DFT results

| crystal | space group | case | functional | calculated band gap [eV] |
|---|---|---|---|---|
| Bi1 Cs3 Pb3 | R3c | - | DFT-r2SCAN | 1.25 |
| Mg2O(SO4) | I41/amd | no spin | DFT-r2SCAN | 5.50 |
| Al1 H6 Li1 Na2 | P2₁/c | - | DFT-PBEsol | 2.69 |
| CsVTe2 | C2/c | - | DFT-HSE06 | 0.63 |
| LaCdSbO | P4/nmm | - | DFT-HSE06 | 1.36 |
| C4 K9 N11 | P-1 | - | DFT-r2SCAN | 3.23 |
| Co1 Cs1 Li1 S2 | P2₁/c | - | DFT-r2SCAN | 1.42 |
| Cl5 I3 N6 Zr6 | P1 | - | DFT-HSE06 | 1.84 |
| Al3 Li1 P2 S2 | Pmc2₁ | - | DFT-r2SCAN | 2.77 |
| Ba1 La2 O4 | P6₃/mmc | - | DFT-HSE06 | 4.65 |
| As4 Cu1 Sr3 Ta1 | C2 | - | DFT-PBE | 0.77 |
| indium oxyfluoride | Fddd | - | DFT-HSE06 | 3.13 |
| Cl1 Gd2 Mn2 | P6₃/mmc | - | r2SCAN+rVV10 | 0.00 |
| Bi1 La1 Ni2 O6 | R3 | - | r2SCAN+U | 0.92 |
| La3 N1 O5 Th1 | Pm | - | DFT-r2SCAN | 3.05 |
| I2 Lu4 O5 | P-4m2 | - | DFT-r2SCAN | 1.94 |